Simulation summary

According to r2SCAN (VASP), Bi on Si's site at the extrinsic stacking fault on (111) in Si [Fd-3m] (charge +1) (remark: not checked against measurements) has a segregation energy (on the site nearest the fault plane, negative if bound) of 0.005 eV and a segregation energy (on the lowest site near the fault, negative if bound) of -0.076 eV.